Relaxed structures from a DFT study of these cases:
- bulk polar (Pca21) Hf0.5Zr0.5O2; ordered alloy, stress-free
- bulk fcc Pt; stress-free
- a shorted capacitor of polar (Pca21) Hf0.5Zr0.5O2 (111) between Pt(111) electrodes; 6 cation planes thick, ordered alloy, fcc Pt strained to fit the film, abrupt single-domain model

They can include metastable forms, forms that only their symmetry keeps from distorting, and reference structures, such as a clean host or a free molecule. Many lattices were held, and may come from another functional. Learned potentials proposed many of the starting structures, and made any amorphous part.

A periodic stack of film and electrode (12 Hf, 47 O, 35 Pt and 12 Zr atoms), relaxed in r2SCAN+rVV10 with its third lattice vector free:
106
Lattice="-3.4862 6.227 0 -7.2698 0 0 -3.1897 -3.0467 29.9467" pbc="T T T"
O -5.902 0.941 0.11
O -5.855 5.123 0.43
O -9.479 4.745 0.712
O -3.201 1.448 0.849
O -7.706 2.752 1.191
O -5.121 3.13 1.831
O -0.537 -0.077 1.876
O -7.745 5.865 2.212
Hf -5.826 4.956 2.574
Hf -4.044 1.689 2.766
Zr -9.698 5.123 2.835
Zr -7.891 1.892 2.974
O -2.398 3.055 2.995
O -6.015 1.015 3.426
O -2.276 0.602 3.666
O -7.062 3.862 3.808
O -4.292 4.601 3.885
O -4.164 1.873 4.93
O -9.284 5.185 4.986
O -7.659 1.82 5.193
Hf -5.839 0.931 5.637
Zr -2.275 0.975 5.824
Hf -7.751 3.925 5.782
Zr -3.993 3.95 5.764
O -9.546 2.985 6.184
O -0.859 -0.4 6.374
O -3.854 -0.258 6.426
O -5.815 3.178 6.429
O -6.069 0.76 7.673
O -1.984 1.163 7.949
O -7.926 3.89 7.858
O -3.775 3.973 8.016
Hf -7.8 -0.229 8.596
Zr -4.198 -0.273 8.651
Zr -5.823 2.985 8.684
O -5.899 5.011 8.735
Hf -9.466 2.965 8.848
O -4.163 1.727 9.226
O -7.462 2.167 9.613
O -9.402 5.142 9.564
O -8.306 -0.065 10.57
O -5.236 3.369 10.729
O -3.81 -0.271 10.848
O -9.642 2.885 10.902
Hf -4.105 1.743 11.467
O -5.992 0.811 11.632
Zr -7.828 1.715 11.63
Zr -9.202 4.972 11.705
Hf -5.681 5.003 11.854
O -7.489 3.77 12.227
O -9.565 0.917 12.588
O -10.981 4.713 12.65
O -4.702 2.303 13.305
O -5.003 -0.696 13.667
O -7.401 1.788 13.787
O -2.37 -1.209 13.997
O -9.449 3.043 14.424
Hf -7.556 3.814 14.466
Hf -5.705 0.904 14.64
Zr -11.316 3.831 14.627
Zr -9.15 0.832 14.676
O -7.363 -0.332 15.098
O -3.793 1.124 15.394
O -5.845 2.919 15.428
Pt -4.507 -1.674 17.185
Pt -8.556 1.911 17.322
Pt -9.164 -0.764 17.416
Pt -6.556 0.065 17.394
Pt -10.59 3.691 17.426
Pt -3.883 1.002 17.46
Pt -5.97 2.824 17.491
Pt -5.48 -0.739 19.825
Pt -10.142 0.159 19.83
Pt -7.519 1.039 19.816
Pt -4.902 1.937 19.815
Pt -9.534 2.828 19.844
Pt -6.937 3.71 19.825
Pt -8.089 -1.627 19.867
Pt -4.466 -1.611 22.221
Pt -9.116 -0.729 22.207
Pt -11.139 1.051 22.18
Pt -8.494 1.928 22.193
Pt -5.896 2.822 22.231
Pt -10.552 3.708 22.237
Pt -6.481 0.144 22.251
Pt -8.073 -1.651 24.612
Pt -10.093 0.15 24.564
Pt -7.49 1.043 24.586
Pt -12.137 1.914 24.595
Pt -9.538 2.828 24.589
Pt -6.908 3.709 24.597
Pt -5.478 -0.741 24.696
Pt -11.122 1.058 26.92
Pt -4.439 -1.668 26.978
Pt -9.086 -0.755 27.008
Pt -8.516 1.928 26.967
Pt -6.498 0.11 27.11
Pt -13.152 2.797 27.143
Pt -7.076 -2.538 27.238
O -10.906 0.936 29.006
O -4.268 -1.778 29.058
O -7.207 0.587 29.285
Hf -7.058 2.692 29.745
Hf -5.326 -0.212 29.785
Zr -9.213 -0.094 29.776
Zr -10.959 2.91 29.879
